Task: estimate the RPBE//rev-vdW-DF2 result for N$_{2}$O on CH$_{3}$-precovered Ru(0001) (5.9 CH$_{3}$/nm²) (lateral cell area: 1.02 nm²) (remark: the same calculation in rev-vdW-DF2 missed its lab check on clean surfaces).
Answer: adsorption energy (negative if bound) -0.21 eV

Q: What does r²SCAN+rVV10 give for O$_{3}$ adsorbed on an α-cristobalite SiO$_{2}$(101) slab carrying 4.9 Cl per nm² (molecular adsorption, coverage 0.61 nm⁻²) (remark: not checked against measurements; at best metastable, as a reacted form is lower in r2SCAN+rVV10)?
A: The adsorption energy (negative if bound) is -0.29 eV.